Simulation summary

## rhombohedral Sc2In2AlN5 (#160)
MACE-MPA-0 (machine-learned potential) results
volume per atom: 11.5 Å³ per atom

## orthorhombic TiTaN (#65)
PW91 results
volume per atom: 13.1 Å³ per atom